r²SCAN+D3(BJ) run on W2ReS4Se2 in Cm finished: length of lattice vector a = 12.73 Å, b-axis length = 3.219 Å, c = 9.711 Å, mass density = 8.287 g/cm3, avg. NN distance rNN = 2.418 Å, conventional unit cell angle β = 122.2 °